According to r2SCAN meta-GGA, TiRuP (#189) (remark: not checked against measurements; the lattice has imaginary phonons at 295 K in one or more functionals) has an open-sheet share of the Fermi surface area of 93 %, a closed electron pockets, proportion of FS area of 5 % and a fraction of the total Fermi surface area in closed hole pockets of 1 %.